HISS run on cubic Y2O3 in Ia-3, #206, Y-site Ge (Ge_Y), on Y bonded to 6 O at 2.28 Å on average, magnetization 1 μB per cell at charge -2 and 0 μB per cell at charge -3 (remark: the host also self-traps holes; such values missed their lab check) finished: photoluminescence linewidth at 0 K for recombination of a valence-band hole with the defect in charge state -3 = 0.50 eV
DD-r²SCAN run on diamond (C), native C interstitial (C_i), μ_tot(q = +1) = 1 μB, μ_tot(q = 0) = 0 μB (remark: a lower electronic state was found; the spin is unsure; may be a broken-symmetry spin state; such values missed their lab check) finished: luminescence band width at 0 K for capture of an electron by the defect with charge +1 = 0.25 eV, photoluminescence linewidth at 0 K for recombination of a valence-band hole with the defect in charge state 0 = 0.35 eV
DFT (r2SCAN) run on 4H-SiC in P63mc, Cl on C's site next to interstitial F, on the hexagonal site of C, net spin 0 μB at charge 0 and 1 μB at charge -1, in a metastable form at charge 0 (remark: a lower electronic state was found; such values missed their lab check) finished: photoluminescence linewidth at 0 K for recombination of a valence-band hole with the defect in charge state -1 = 0.34 eV
DD-r²SCAN run on baddeleyite (ZrO2), Zr-site Pd (Pd_Zr), overall spin moment 1 μB when the defect charge is -1, 0 μB when it is -2, metastable arrangement when it is -2 (remark: a lower electronic state was found; such values missed their lab check) finished: luminescence band width at 0 K for capture of an electron by the defect with charge -1 = 0.55 eV
DFT (r2SCAN) run on HfZrO4 in Pc, C on O's site, on the O site with 2 Hf + 2 Zr neighbours at a mean 2.19 Å, net spin 1 μB at charge -1 and 0 μB at charge -2 (remark: one charge is never the lowest (negative U); the host also self-traps holes; such values missed their lab check) finished: photoluminescence linewidth at 0 K for recombination of a valence-band hole with the defect in charge state -2 = 0.48 eV
DFT (r2SCAN) run on Si, Cu interstitial neighboring substitutional Zn (Cu_i–Zn_Si), μ_tot(q = 0) = 1 μB, μ_tot(q = -1) = 0 μB (remark: such values missed their lab check) finished: luminescence band width at 0 K for capture of an electron by the defect with charge 0 = 0.08 eV, photoluminescence linewidth at 0 K for recombination of a valence-band hole with the defect in charge state -1 = 0.05 eV
hybrid DFT (HSE06) run on monoclinic HfO2 in P21/c, vacancy of O next to a vacancy of O, on the O site with 4 Hf neighbours at a mean 2.20 Å and the O site with 3 Hf neighbours at a mean 2.08 Å, net spin 1 μB at charge +1 and 0 μB at charge 0 (remark: the host also self-traps holes; such values missed their lab check) finished: photoluminescence linewidth at 0 K for recombination of a valence-band hole with the defect in charge state 0 = 0.44 eV
HISS run on AlN, Al-site Mg (Mg_Al), μ_tot(q = 0) = 1 μB, μ_tot(q = -1) = 0 μB (remark: such values missed their lab check) finished: luminescence band width at 0 K for capture of an electron by the defect with charge 0 = 0.64 eV